{"formula": "Cd2ScNbO6", "sg": "P21/c", "xc": "DFT (r2SCAN)", "Bader partial charge averaged over Cd sites [e]": 1.34, "Bader partial charge averaged over Sc sites [e]": 2.13, "Bader partial charge averaged over Nb sites [e]": 2.89, "Bader partial charge averaged over O sites [e]": -1.28}